Computed values

A neutral Zr interstitial in Zr3Pd4Sb4 (P1) (33-atom cell) was studied in HISS, where its N(E) within ~0.4 eV of E_F equals 0.320 states/eV per atom. Within HSE06, Ag_Ni[0] (6-fold site) in AgNi5Se8 (I-4m2) (28 atoms per supercell) is found to have a N(E) within ~0.4 eV of E_F of 0.482 states/eV per atom. Within HSE06, Zr4BTe4 (C2/m) is found to have a N(E) within ~0.4 eV of E_F of 0.267 states/eV per atom. Within HSE06, Te_As in SbAs2Se6 (C2/c) (substituted fraction x = 1/8) is found to have a N(E) within ~0.4 eV of E_F of 0.201 states/eV per atom. Mo8C3P (P422) was studied in AM05, where its N(E) within ~0.4 eV of E_F equals 0.683 states/eV per atom. In_Mg (next to 8 Mg and 4 Sc) in Mg5Sc4 (I4/mmm) (20% In doping) was studied in r2SCAN+SOC, where its N(E) within ~0.4 eV of E_F equals 0.821 states/eV per atom. IrCuAl2 (Cmme) was studied in r2SCAN, where its N(E) within ~0.4 eV of E_F equals 0.079 states/eV per atom. Vac_V[0] in Zr2Ti2VC5 (R-3m) (40 atoms per supercell) was studied in vdW-DF3-opt1, where its N(E) within ~0.4 eV of E_F equals 0.289 states/eV per atom. Within r2SCAN, La_Ba in Ba3SrAs (R-3m) (substituted fraction x = 1/21) is found to have a N(E) within ~0.4 eV of E_F of 1.050 states/eV per atom. Within r2SCAN, B substituting for C (6-fold site) in Al8C3N4 (R-3m) (1 in 9) is found to have a N(E) within ~0.4 eV of E_F of 0.072 states/eV per atom. As substituting for S in NpOS (P4/nmm) (1 in 8) was studied in r2SCAN (remark: doubtful: the cells may be in different spin or electronic states, so their differences needn't come from the stated change), where its N(E) within ~0.4 eV of E_F equals 0.408 states/eV per atom. Within PBEsol, Ti6TaCo5 (Immm) is found to have a N(E) within ~0.4 eV of E_F of 0.960 states/eV per atom, a DOS spin polarization near E_F of 8.08 % and a largest local spin magnetic moment μ_spin of 0.549 Bohr magnetons. Ge_Sn in Sc4Au3Sn (R-3m) (substituted fraction x = 1/4) was studied in r2SCAN, where its N(E) within ~0.4 eV of E_F equals 0.672 states/eV per atom. Within r2SCAN+SOC, V_Zr[0] in Zr2PtGa3 (P6_3/mmc) (36 atoms per supercell) is found to have a N(E) within ~0.4 eV of E_F of 0.655 states/eV per atom. Within r2SCAN, Ag5Sn (R32) is found to have a N(E) within ~0.4 eV of E_F of 0.269 states/eV per atom. Within r2SCAN+SOC, V_La[0] (site 1 of 3) in SrLa3Au4 (P4/mmm) (32 atoms per supercell) is found to have a N(E) within ~0.4 eV of E_F of 0.743 states/eV per atom.